{"formula": "unsupported (001) nanosheet comprising 4 cationic layers of orthorhombic Pca21-HfO₂", "case": "polar c axis, coverage of 2 H₂O per 26 Å² on each face", "xc": "r2SCAN on r2SCAN+rVV10 geometries", "remark": "not checked against measurements; it may have no barrier to the lower form; sensitive to the arrangement of H; only metastable", "ΔE_vac (P+ surface minus P− surface) [eV]": -0.72}
{"formula": "amorphous ternary oxide containing indium and gallium in a mole ratio of 1 to 1", "case": "O atom (bonded to 2 In and 2 Ga; 3.32 Å from the defect) at interstitial H (charge +1; as a hydroxyl; nearest metals Ga at 2.4 Å, In at 2.7 Å, In at 2.8 Å, Ga at 3.1 Å and Ga at 3.3 Å)", "xc": "LAK on r2SCAN geometries", "remark": "such values missed their lab check; a learned potential made the glass", "¹⁷O NMR quadrupolar coupling parameter C_Q [MHz]": -3.14}